polar orthorhombic (Pca21) HfO2 with Si on 6.25% of the cation sites, (111) film at +1% biaxial strain, one quasi-random Hf30Si2O64 cell, single domain, axis 1 the long one and 3 along the polarization as counted from fluorite; PBEsol (remark: not checked against measurements); stiffness tensor element c44: 79 GPa; stiffness tensor element c55: 31 GPa; stiffness tensor element c66: 86 GPa
vacancy-compensated Sc-doped Pca2₁ HfO2, Sc on 6.25% of cation sites and vacancies on 1.56% of O sites, (001) film at -2% biaxial strain, one quasi-random Hf30Sc2O63 cell, single domain, axis 1 the long one and 3 along the polarization as counted from fluorite; r2SCAN (remark: not checked against measurements); stiffness tensor element c44: 94 GPa; stiffness tensor element c55: 98 GPa; stiffness tensor element c66: 142 GPa
vacancy-compensated Ca-doped Pca2₁ ZrO2, Ca on 6.25% of cation sites and vacancies on 3.12% of O sites, stress-free, one quasi-random Zr30Ca2O62 cell, single domain, axis 1 the long one and 3 along the polarization as counted from fluorite; r²SCAN+rVV10 (remark: not checked against measurements; the polar phase is strongly distorted); stiffness tensor element c44: 69 GPa; stiffness tensor element c55: 58 GPa; stiffness tensor element c66: 82 GPa
vacancy-compensated Y-doped Pca2₁ Hf0.5Zr0.5O2, Y on 6.25% of cation sites and vacancies on 1.56% of O sites, (111) film at +1% biaxial strain, one quasi-random Hf15Zr15Y2O63 cell, single domain, axis 1 the long one and 3 along the polarization as counted from fluorite; PBEsol (remark: not checked against measurements); stiffness tensor element c44: 77 GPa; stiffness tensor element c55: 69 GPa; stiffness tensor element c66: 105 GPa
vacancy-compensated Gd-doped Pca2₁ HfO2, Gd on 6.25% of cation sites and vacancies on 1.56% of O sites, (001) film at -3% biaxial strain, one quasi-random Hf30Gd2O63 cell, single domain, axis 1 the long one and 3 along the polarization as counted from fluorite; LDA (remark: not checked against measurements); stiffness tensor element c44: 93 GPa; stiffness tensor element c55: 100 GPa; stiffness tensor element c66: 146 GPa
polar orthorhombic (Pca21) ZrO2 with La on 6.25% of the cation sites, Y on 6.25% of the cation sites and compensating vacancies on 3.12% of the O sites, stress-free, one quasi-random Zr28La2Y2O62 cell, single domain, axis 1 the long one and 3 along the polarization as counted from fluorite; PBEsol (remark: not checked against measurements; the polar phase is strongly distorted); stiffness tensor element c44: 50 GPa; stiffness tensor element c55: 48 GPa; stiffness tensor element c66: 68 GPa
vacancy-compensated Gd-doped Pca2₁ Hf0.5Zr0.5O2, Gd on 12.5% of cation sites and vacancies on 3.12% of O sites, (111) film at -2% biaxial strain, one quasi-random Hf14Zr14Gd4O62 cell, single domain, axis 1 the long one and 3 along the polarization as counted from fluorite; PBEsol (remark: not checked against measurements); stiffness tensor element c44: 72 GPa; stiffness tensor element c55: 71 GPa; stiffness tensor element c66: 98 GPa
HfO2 (polar orthorhombic, No. 29) doped with V on 6.25% of cation sites and N on 3.12% of anion sites, stress-free, one quasi-random Hf30V2O62N2 cell, single domain, axis 1 the long one and 3 along the polarization as counted from fluorite; r²SCAN+rVV10 (remark: not checked against measurements); stiffness tensor element c44: 90 GPa; stiffness tensor element c55: 81 GPa; stiffness tensor element c66: 127 GPa
vacancy-compensated Ba-doped Pca2₁ Hf0.5Zr0.5O2, Ba on 3.12% of cation sites and vacancies on 1.56% of O sites, (111) film at +3% biaxial strain, one quasi-random Zr16Hf15BaO63 cell, single domain, axis 1 the long one and 3 along the polarization as counted from fluorite; r2SCAN (remark: not checked against measurements); stiffness tensor element c44: 71 GPa; stiffness tensor element c55: 17 GPa; stiffness tensor element c66: 76 GPa
polar orthorhombic (Pca21) HfO2 with Nb on 6.25% of the cation sites and N on 3.12% of the anion sites, stress-free, one quasi-random Hf30Nb2O62N2 cell, single domain, axis 1 the long one and 3 along the polarization as counted from fluorite; r2SCAN (remark: not checked against measurements); stiffness tensor element c44: 96 GPa; stiffness tensor element c55: 90 GPa; stiffness tensor element c66: 132 GPa
vacancy-compensated Lu-doped Pca2₁ Hf0.5Zr0.5O2, Lu on 6.25% of cation sites and vacancies on 1.56% of O sites, (001) film at 0% biaxial strain, one quasi-random Hf15Zr15Lu2O63 cell, single domain, axis 1 the long one and 3 along the polarization as counted from fluorite; r2SCAN (remark: not checked against measurements); stiffness tensor element c44: 85 GPa; stiffness tensor element c55: 79 GPa; stiffness tensor element c66: 116 GPa
polar orthorhombic (Pca21) Hf0.5Zr0.5O2 with Cr on 18.8% of the cation sites and compensating vacancies on 4.69% of the O sites, stress-free, one quasi-random Hf13Zr13Cr6O61 cell, single domain, axis 1 the long one and 3 along the polarization as counted from fluorite; PBEsol (remark: not checked against measurements); stiffness tensor element c44: 73 GPa; stiffness tensor element c55: 49 GPa; stiffness tensor element c66: 83 GPa